| Crystal | Space group | Method | Density ρ [g/cm³] | Energy above the lowest-energy combination of other phases [meV atom⁻¹] | E_coh [eV per atom] | lab value |
|---|---|---|---|---|---|---|
| dibarium titanate | I4/mmm, tetragonal | r2SCAN | 5.99 | 17 | 6.13 | Ba2TiO4 (P21/c): density 5.3 g/cm³ (pycnometric) |